Computed values

| Compound | Space group | Case | Method | Remark | Result |
|---|---|---|---|---|---|
| diffusion of the interstitial H along the Σ19 (331)[1-10] symmetric tilt grain boundary in diamond-cubic Si | - | Q = 0 | DFT-r2SCAN | not checked against measurements; a filled level lies in the conduction band, so the defect's own charge may not be the cell's | migration barrier along [1-10] 0.52 eV; excess migration barrier over bulk for the easiest direction 0.13 eV; migration barrier in the easiest direction minus the bulk's, plus the segregation energy -0.31 eV |
| cubic WN | Pm-3m | Cr_i diffusion | optB86b-vdW on r2SCAN geometries | not checked against measurements | 3D migration barrier 5.73 eV; solution energy at the highest saddle point, relative to bulk Cr 5.18 eV |